First-principles data

crystal & space group & system & theory & result & experimental value \\
\hline
MnFe6 & C2/m & (001) surface, 7.2 Å film & MEAM (force field) & surface energy σ 2.36 J m-2 & - \\
WC-type NbN & P-6m2 & (11-20) surface, 8.8 Å film & PBEsol & average nearest-neighbor distance 2.142 Å; slab thickness between the outermost nuclei 7.151 Å; separation of the closest pair of atoms 2.045 Å & - \\
thortveitite-type In$_2$O$_7$Si$_2$ & - & (110) face, film thickness 15.6 Å & PBE+D3(BJ) & CBM depth below vacuum 5.10 eV & - \\
Al4PAs2Sb & P3m1 & neutral Al vacancy (next to 4 As), 32-atom cell & r²SCAN & average outward relaxation of the first-neighbor shell around the defect -0.082 Å; largest atomic shift in the host crystal 0.137 Å & - \\
MgTe$_2$Zn & P3m1, #156 & - & PBE & cell length a 4.470 Å; unit-cell edge length c 14.77 Å & - \\
zinc-blende TeZn & - & (110) face, film thickness 8.6 Å & PET-OMat-S (machine-learned potential) & surface energy σ 0.23 J m-2 & surface energy = 0.56 J/m² ((110) face, fracture energy, fracture experiments) \\
lonsdaleite (C) & - & (10$\bar{1}$1) face, 4.8 Å thick hydrogen-passivated film & HSE06@PBE & ionisation energy 4.56 eV & - \\
Al$_2$Cu & - & (100)-oriented film, about 13 Å thick, with iridium in place of the outermost copper & LDA & N(E) within ~0.2 eV of E$_F$ 0.390 states/eV per atom & - \\